DFT results

r²SCAN on r²SCAN+rVV10 geometries run on bare Ge(100) slab with p(2×2) dimer buckling, surface Ge atom (bonded to 3 Ge, and to O of the adsorbate; 0.6 Å below the adsorbate-free surface's top heavy atom) beside intact adsorbed iPrOH, adsorption density 0.78 nm⁻² finished: Bader charge of Ge (ground state) = 0.27 e, Bader charge of Ge (with the core hole, counting its charge) = 0.07 e